Computed values

alpha-BeCl2 in Ibam (+1.2% biaxial strain in the (001) plane) was studied in HSE03, where its calculated smallest direct gap equals 7.947 eV.